Simulation summary

| Compound | Case | Functional | Remark | Average ICOHP per intact Cu–Cu back bond before the surface is modified, for a lifted surface Cu that goes on to bind 5 added F [eV] | Average ICOHP of the intact back bonds to Cu after modification, for a lifted surface Cu atom bonded to 5 added F [eV] |
|---|---|---|---|---|---|
| Cu(111) surface carrying 18.2 adsorbed fluorine atoms per nm², with no termination before adsorption | A = 0.66 nm² per surface cell | r²SCAN+rVV10 | a rebuilt layer, which a real surface needn't reach; from a provisional projection | -0.91 | -0.04 |